crystal	symmetry	system	method	remark	result
diffusion of the interstitial C along the (103)[010] symmetric tilt grain boundary in C11b WSi2	-	-	r²SCAN	not checked against measurements	migration barrier (along [010]) 2.24 eV; migration barrier (along [-301]) 3.17 eV; migration barrier in the easiest direction minus the bulk's 1.36 eV; migration barrier in the easiest direction minus the bulk's, plus the segregation energy -1.38 eV
diffusion of the pair of substitutional Si and a vacancy on Al sites along the Σ5 (210)[001] symmetric tilt grain boundary in L12 Al3Sc	-	-	GGA-PBEsol	not checked against measurements	migration barrier (along [001]) 1.04 eV; migration barrier (along [1-20]) 1.04 eV; migration barrier in the easiest direction minus the bulk's -0.02 eV; migration barrier in the easiest direction minus the bulk's, plus the segregation energy -1.36 eV
NbB2	P6/mmm	Cr migration by the vacancy mechanism, on Nb's site, paired with a vacancy of Nb	r²SCAN	not checked against measurements; the ideal crystal is unstable in this method; activation energies built on it missed their lab check	migration barrier (within the (001) plane) 5.43 eV; upper bound on the migration barrier (in all three dimensions) 8.25 eV; top of the highest hop in which the guest moves (above the lowest guest-vacancy pair) 2.81 eV
diffusion of the interstitial H along the coincidence interface of NiAl(110) with two sheets of graphene	-	matched at 9:20 surface cells, rotated by 30°, graphene strained by 0.8% and -1.2%	RPBE+D4	the same calculation in r2SCAN missed its lab check; an idealized interface	migration barrier (along [001]) 0.26 eV; migration barrier (along [1-10]) 0.70 eV; migration barrier in the easiest direction minus the bulk's -0.28 eV; migration barrier in the easiest direction minus the bulk's, plus the segregation energy -1.33 eV
MoP	P-6m2	vacancy-mediated nickel diffusion, on P's site, paired with a vacancy of P	RPBE on r2SCAN geometries	not checked against measurements; an upper bound; activation energies built on it missed their lab check	migration barrier (within the (001) plane) 1.71 eV; upper bound on the migration barrier (in all three dimensions) 3.25 eV; top of the highest hop in which the guest moves (above the lowest guest-vacancy pair) 0.82 eV
RuAl	Pm-3m	Os migration by the vacancy mechanism, on Al's site, paired with a vacancy of Al	PBEsol on r2SCAN geometries	not checked against measurements; an upper bound; a lower path may be missing; activation energies built on it missed their lab check	migration barrier (in all three dimensions) 4.55 eV; top of the highest hop in which the guest moves (above the lowest guest-vacancy pair) 2.55 eV
diffusion of the Si vacancy along the Σ9 (221)[1-10] symmetric tilt grain boundary in fluorite CoSi2	-	-	r²SCAN	not checked against measurements	migration barrier (along [1-10]) 1.60 eV; migration barrier (along [11-4]) 2.05 eV; migration barrier in the easiest direction minus the bulk's -0.31 eV; migration barrier in the easiest direction minus the bulk's, plus the segregation energy -1.68 eV
Mo2C	Pbcn	tantalum hopping between interstitial positions, axes a < c < b	r²SCAN	not checked against measurements	migration barrier (in all three dimensions) 1.91 eV; solution energy at the highest saddle (against bulk Ta) 6.86 eV; energy of the true interstitial above the lowest form, where it takes a host atom's site 0.88 eV; migration barrier as a true interstitial, never resting on a host atom's site 1.02 eV
VN	P-6m2	vacancy-mediated scandium diffusion, on V's site, paired with a vacancy of V	PBEsol on r2SCAN geometries	not checked against measurements; a structure wasn't relaxed in its final electronic state; activation energies built on it missed their lab check	migration barrier (within the (001) plane) 2.73 eV; upper bound on the migration barrier (in all three dimensions) 2.94 eV; top of the highest hop in which the guest moves (above the lowest guest-vacancy pair) 1.35 eV
zinc-blende AlAs	F-43m	carbon hopping between interstitial positions, path: the lowest for long-range travel, charge -2	r²SCAN	not checked against measurements	migration barrier 0.92 eV
Ta2C	P-3m1	gold hopping between interstitial positions	RPBE on r2SCAN geometries	not checked against measurements	migration barrier (within the (001) plane) 3.41 eV; upper bound on the migration barrier (in all three dimensions) 4.49 eV; solution energy at the highest saddle (against bulk Au) 10.15 eV
BN	F-43m	nickel hopping between interstitial positions, path: the lowest for long-range travel, charge +2	HSE	not checked against measurements	migration barrier 1.46 eV
TiSi2	Cmcm	vacancy-mediated osmium diffusion, on Ti's site, paired with a vacancy of Ti, axes a < c < b	RPBE on r2SCAN geometries	not checked against measurements; an upper bound; activation energies built on it missed their lab check	migration barrier (along [100]) 3.97 eV; upper bound on the migration barrier (within the (010) plane) 4.47 eV; upper bound on the migration barrier (in all three dimensions) 6.00 eV; top of the highest hop in which the guest moves (above the lowest guest-vacancy pair) 3.45 eV
Ta	Im-3m	vacancy-mediated lithium diffusion, on Ta's site, paired with a vacancy of Ta	RPBE on r2SCAN geometries	not checked against measurements	migration barrier (in all three dimensions) 0.80 eV; top of the highest hop in which the guest moves (above the lowest guest-vacancy pair) 0.38 eV; solute-vacancy binding energy (positive if they attract) 0.25 eV
RhSi	Pnma	vacancy-mediated iridium diffusion, starting from Ir on Si's site and a vacancy of Si, whose lowest pair has Ir moved to Rh's site, axes b < a < c	RPBE on r2SCAN geometries	not checked against measurements; activation energies built on it missed their lab check	migration barrier (along [010]) 0.83 eV; upper bound on the migration barrier (in all three dimensions) 1.62 eV; top of the highest hop in which the guest moves (above the lowest guest-vacancy pair) 0.83 eV
c-BAs	-	zirconium hopping between interstitial positions, path: the lowest for long-range travel, charge 0	HSE	not checked against measurements	migration barrier 2.32 eV; migration volume (positive if pressure raises the barrier) 8.4 Å³; slope of the migration barrier with tensile biaxial strain in the (001) plane (minimum over orientations) -181 meV/%; slope of the migration barrier with tensile biaxial strain in the (001) plane (maximum over orientations) -30 meV/%; slope of the migration barrier with tensile strain under uniaxial stress along [110] (minimum over orientations) -191 meV/%; slope of the migration barrier with tensile strain under uniaxial stress along [110] (maximum over orientations) 13 meV/%